rev-vdW-DF2 predicts that Mo(CH$_{2}$CHCHCH$_{2}$)* dissociation to Mo(CH$_{2}$CHCHCH)* + H* at the (110) surface of molybdenum (remark: this method missed its lab check) has a forward activation barrier from the adsorbed reactant of 0.69 eV.

RPBE//rev-vdW-DF2 gives the reaction CH2C* → CH2* + C* on Ru(10-15) a forward activation barrier from the adsorbed reactant of 1.28 eV.